Computed values

We ran r2SCAN on orthorhombic Sr2Au (Pnma, #62) and found that its D(E_F) with spin-orbit interaction is 0.78 per eV per atom. We ran r2SCAN on hexagonal ScV3B8 (P6/mmm, #191) and found that its cell volume per atom is 8.2 A^3/atom. We ran r²SCAN shifted to the HSE06 gap on tetragonal Be2GeSiN4 (I-4, #82) and found that its static refractive index n(0) is 2.10, its optical dielectric constant is 4.41, its index of refraction at 589 nm is 2.13, its double refraction at long wavelengths is 0.000, its birefringence value (Δn) at λ = 589 nm is 0.000 and its Abbe's number is 48. We ran r2SCAN on monoclinic Zr3Ga7 (C2/m, #12) and found that its L* is 79, its CIELAB a* (+ red, − green) is -1, its yellowness (b*) is 0.00 and its C* value in CIELAB color space is 1. When cubic Pu3Br3Cl4 (I-43d, #220) is calculated with r²SCAN+U, the computed insulating-spin bandgap is 5.78 eV. When rhombohedral Mg4RhPt2Au (R-3m, #166) is calculated with r2SCAN, the Im ε_inter at ħω = 3 eV is 7.5 and the Im ε_inter at ħω = 5 eV is 3.9. We ran r2SCAN on orthorhombic ScZrPtZn (Pmmm, #47) and found that its reflectance at a wavelength of 450 nm is 43 %, its reflectance at a wavelength of 550 nm is 49 %, its reflectance at a wavelength of 633 nm is 55 % and its reflectance at a wavelength of 650 nm is 56 %. We ran r²SCAN shifted to the HSE06 gap on orthorhombic La2US5 (Pnma, #62) and found that its refractive index at 589 nm for light polarized along a is 2.85, its RI at 589 nm (along b) is 2.87 and its n (E ∥ c, λ = 589 nm) is 2.97. When tetragonal TiMn2Al5 (I4/mmm, #139) is calculated with r2SCAN, the cell volume per atom is 14.5 A^3/atom. We ran r2SCAN on orthorhombic Sr2Pd5Sn4 (Fmmm, #69) and found that its reflectance at a wavelength of 450 nm is 41 %, its reflectance at a wavelength of 550 nm is 44 %, its reflectance at a wavelength of 633 nm is 51 % and its reflectance at a wavelength of 650 nm is 52 %. When tetragonal CrMnRh4Al2 (P4/mmm, #123) is calculated with r2SCAN, the average Bader volume per Cr atom is 9.7 Å3, the average Bader volume per Mn atom is 10.0 Å3, the average Bader volume per Rh atom is 19.3 Å3 and the average Bader volume per Al atom is 5.8 Å3. We ran r²SCAN+rVV10 on trigonal MnPS3 (P-31m, #162) and found that its in-plane electron effective mass m*_ab is 0.83 m_e and its conduction-band effective mass along c is 7.5 m_e. We ran r2SCAN on cubic Mg5Pt10Si16 (F-43m, #216) and found that its DOS at E_F is 0.17 per eV per atom. When triclinic RbGaAs2O7 (P-1, #2) is calculated with r2SCAN, the m_e* at 15° from the (010) plane normal is 0.42 m_e, the conduction-band effective mass at 17° from [10−1] is 0.44 m_e and the conduction-band effective mass at 14° from [101] is 0.48 m_e. When monoclinic K3MoO3(PO4) (C2/m, #12) is calculated with r2SCAN, the r2SCAN band gap before spin-orbit correction is 3.71 eV. We ran r2SCAN on orthorhombic TaV2Rh (Ama2, #40) and found that its principal EFG component V_zz at the Ta site is 25.0 ×10²¹ V/m², its η_Q(Ta) is 0.22, its magnitude of the Ta quadrupole coupling constant is 1916 MHz, its highest Ta NQR frequency is 409 MHz, its principal EFG component V_zz at the Rh site is 0.87 ×10²¹ V/m² and its η_Q(Rh) is 0.96. We ran r²SCAN+U shifted to the HSE06 gap on monoclinic Sr2HfMoO6 (P2_1/c, #14) and found that its computed optical absorption onset relative to E_g is 0.32 eV, its optical absorption edge at 10 μm⁻¹ (direct transitions only) is 1.86 eV, its direct contribution to the absorption coefficient at 589 nm is 2.6 per μm and its ideal solar conversion efficiency of a 0.5 micron thick PV cell without phonon-assisted absorption is 13.4 %. When monoclinic Pt2As (C2/m, #12) is calculated with r2SCAN, the enthalpy of formation is -0.22 eV per atom. We ran r²SCAN with spin–orbit coupling on trigonal CsMgMoCl6 (P312, #149) and found that its Mo orbital moment for magnetization along the c axis is -0.055 μ_B and its Mo orbital magnetic moment (spin quantization axis along [1 −1 0]) is -0.056 μ_B. When A-site-ordered perovskite LaMn3Cr4O12 is calculated with r²SCAN+U, the average Bader charge of La is 2.14 e, the average Bader charge of Mn is 1.81 e, the average Bader charge of Cr is 1.88 e and the average Bader charge of O is -1.26 e. When tetragonal VPdPtAu (P4mm, #99) is calculated with r2SCAN, the largest magnetic moment from the spin density integrated over an atomic sphere is 1.46 μ_B. When TaNb4Cu4Si4 (I4/m) is calculated with r2SCAN, the Cu–Si nearest-neighbor distance is 2.32 Å, the Nb–Si nearest-neighbor distance is 2.60 Å and the Ta–Si nearest-neighbor distance is 2.64 Å. We ran r2SCAN on monoclinic Ba3Er2Cu2PtO10 (C2/m, #12) and found that its magnitude of the Cu spin magnetic moment with spin-orbit coupling, excluding 4f moments is 0.61 μ_B. We ran r2SCAN on BaBiO(AsO4) (C2/m) and found that its CBM effective mass is 0.54 m_e.